DFT results

niobium telluride (Nb₅Te₄) (I4/m, #87), Al in dilute solid solution | DFT-r2SCAN (remark: it replaces Te; with a chemical potential of -1.03 eV for the replaced atom) | enthalpy of solution from the pure element: -0.14 eV
Ge₂O₃ (R3̄, #148) | r2SCAN+rVV10 | theoretical energy band gap of an isolated layer: 4.42 eV | theoretical lowest single-layer direct bandgap: 4.49 eV
Ni₃Cu intermetallic (P4/mmm, #123), (102) facet, top layer Ni₃Cu, then Ni₃Cu | DFT-r2SCAN | vertical relaxation of surface nickel (negative towards the centre of the slab): -0.03 Å | vertical relaxation of surface copper (negative towards the centre of the slab): 0.01 Å
plutonium iridium silicide (PuIr₂Si₂) (P4/nmm, #129), (101) facet, top layer half a plane of Pu, then IrSi | DFT-r2SCAN | vertical relaxation of surface plutonium (negative towards the centre of the slab): -0.28 Å